Co3Pt (C2/m); DFT-r2SCAN; interband part of Im ε(ω) at a photon energy of 0.5 eV: 84; interband part of Im ε(ω) at a photon energy of 0.75 eV: 63; interband part of Im ε(ω) at a photon energy of 1 eV: 45; interband part of Im ε(ω) at a photon energy of 1.25 eV: 37; interband part of Im ε(ω) at a photon energy of 1.5 eV: 30; interband part of Im ε(ω) at a photon energy of 2 eV: 22